At the r2SCAN level, interstitial F in non-crystalline InGaZnO4 (fluorine incorporated as fluoride, bridging zinc (2.16 Å) and indium (2.24 Å), defect charge -1) (remark: a learned potential made the glass) shows a highest harmonic wavenumber of the defect's atoms, with the host held of 298 cm-1 and a Bader charge of that F of -0.82 e. According to transition-state theory on ωB97M-V//r2SCAN+rVV10, the reaction O-H* + Hf(MeCp)2Me2 → O-Hf(MeCp)Me2* + MeCpH (Hf(MeCp)2Me2 = dimethylbis(methylcyclopentadienyl)hafnium) at a full inhibitor layer of butanethiol (bound by BuSH + OH* → C4H9S* + H2O; 3.3 per nm²) on amorphous HfO2 with 6.7 OH per 100 Å² of surface (supercell area 1.19 nm², p_gas = 10 Pa) (remark: not checked against measurements; a higher saddle may lie on the way; a surface atom is drawn up, over an unknown barrier; an unconfirmed saddle; one patch of a glass that a learned potential made; the separated products may be too high; with estimated vibrations) has a log10 of the net rate per site in s⁻¹, ignoring competing reactions (150 °C) of -29.9, a log10 of the net rate per site in s⁻¹, ignoring competing reactions (250 °C) of -24.7 and a log10 of the net rate per site in s⁻¹, ignoring competing reactions (350 °C) of -21.2. According to PBEsol, L1₂-ordered Pt3Ag (remark: not checked against measurements) has a ballistic conductance per area (across the (001) plane) of 1.11 ×10¹⁵ S/m², a ballistic conductance per area (across the (110) plane) of 1.10 ×10¹⁵ S/m², a ballistic conductance per area (across the (111) plane) of 1.08 ×10¹⁵ S/m² and a ballistic conductance per area (mean over all planes) of 1.11 ×10¹⁵ S/m². At the ωB97M-V/SMD//B3LYP-D4 level, the reaction [In(OH)3–OSi(OH)3]⁻(aq) + HF(aq) (In–O cleavage, In silicate cluster model) (3 extra explicit H2O, [etchant] = 1 M, incoming ligand coordinates to the metal first) (remark: this method missed its lab check; the metal has fewer neighbors than in many solids, so may react far more easily than its film; the metal may hold too few waters; ωB97M-V's barriers on metals are below measured ones; forms with a further bridge, which can be much lower, were left out) shows a Gibbs energy barrier at 25 °C (largest rise from the reactants or any minimum reached first) of 40.0 kJ/mol and a log10 of the Eyring rate per bond in s⁻¹ (25 °C, 1 mol/L of etchant) of 5.8. According to r2SCAN on r2SCAN+rVV10 geometries, the reaction Al-O + HBr → Al-Br + H-O of one molecule with one Al-O bond in Al2O3 in non-crystalline form (for one representative 1.74 Å Al–O bond, attacked Al coordinated by 4 O, leaving O by 3 Al, at 114° and 116° to the breaking bond) (remark: barely checked against measurements; a learned potential made the glass; other bonds change too; probably about 0.2 eV too low, to judge by coupled cluster on molecules; the search is unsure in glasses with a metal; the highest of 2 saddles; the attacked bond doesn't fully break; a higher saddle may lie on the way; the search may have missed a lower form) has a transition-state energy (relative to the free gas and the empty glass) of 3.19 eV. According to harmonic transition-state theory on rev-vdW-DF2, CH3NH(a) → CH2NH(a) + H(a) on the Al-terminated (100) face of RuAl (remark: this method missed its lab check on barriers) has a log10 of the forward rate constant in s⁻¹ (200 °C) of 0.3, a log10 of the forward rate constant in s⁻¹ (300 °C) of 2.6, a log10 of the forward rate constant in s⁻¹ (400 °C) of 4.1 and a log10 of the backward rate constant in s⁻¹ (300 °C, per site at unit coverages) of 7.1. At the r2SCAN+rVV10 level, the reaction Si-C + H2 → Si-H + H-C of one molecule with one Si-C bond in bridged organosilica glass (SiCOH) with 25% CH2 and 75% O bridges (simulated as Si32C16O48H32) (at the transition state for a single 1.86 Å bond selected for its low TS energy, attacked Si coordinated by 1 O and 3 C, leaving C by 2 H and 2 Si at 99°, 107° and 132° to that bond) (remark: the glass is a bond-switching model; other bonds change too) shows an imaginary wavenumber with the rest of the glass held still of 1266 cm-1, a distance from the attacked Si to the leaving C of 2.24 Å, a distance from the attacked Si to the molecule's attacking H of 1.68 Å, a distance from the molecule's attacking H to the transferred H of 1.11 Å and a distance from the leaving C to the transferred H of 1.36 Å. According to HSE06-D3(BJ)//r2SCAN+rVV10, the etch step (*Si)2(*SiH)Si(OCH3) + HF(g) → (*Si)2SiF(OCH3) + *SiH2 (HF breaking the Si-Si dimer bond) on H-terminated Si(100)-(2×1) (one H per dimer atom) (1.18 nm² surface cell) (remark: not checked against measurements) has an adsorption energy before reaction (negative if bound) of -0.44 eV and a reaction energy (from the separated reactants to the product) of -1.32 eV.